Simulation summary

Formula; Case; Functional; Remark; Quadrupole coupling constant C_Q of ¹¹⁵In [MHz]; Quadrupolar asymmetry parameter ηQ
amorphous InGaZnO4 quenched at 270 K/ps; "In atom (bonded to 6 O; 3.90 Å from the defect) at interstitial H (charge +1; as a hydroxyl; nearest metals Ga at 2.3 Å, Ga at 2.5 Å, In at 3.2 Å, Ga at 3.4 Å and In at 3.5 Å)"; DFT (r2SCAN); "such values missed their lab check, which had only other elements; a learned potential made the glass; includes a lasting rearrangement of the glass"; 135; 0.29